| Crystal | Symmetry | Theory | Remark | Calculated energy band gap [eV] | measured |
|---|---|---|---|---|---|
| zinc blende magnesium sulphide | - | GW (G0W0@r2SCAN) | - | 5.59 | - |
| Cd₃In₂S₆ (cadmium indium sulfide) | R3, rhombohedral | HSEsol | - | 2.22 | - |
| CsZnAs (cesium zinc arsenide) | P6₃/mmc, hexagonal | HSE06 | - | 1.14 | - |
| defect chalcopyrite cadmium thioaluminate | I4̄, tetragonal | DD-RSH-CAM with spin-orbit coupling | - | 4.72 | band gap = 4.2 eV (tetragonal, approximate) |
| Li3B2Cl9 | P21 | r2SCAN+rVV10 | - | 4.04 | - |
| Ti₂NiAs (titanium nickel arsenide) | R3m, rhombohedral | PBE | - | 0.00 | - |
| SrPbCu2O4 | I4mm | HSE06 | - | 0.77 | - |
| K2ZrF6 | Fm-3m | HSE06 | - | 9.11 | - |
| Na2Be2O3 | I213 | HSE06 | - | 4.76 | - |
| Sm-Pt-In compound SmPt₂In | P6₃/mmc, hexagonal | PBE | 4f levels left out | 0.00 | - |
| Na₂Be₂AsP | P6̄m2, hexagonal | HSEsol | - | 1.84 | - |
| AlSi₃C₄H | P3̄m1, trigonal | r2SCAN | - | 2.69 | - |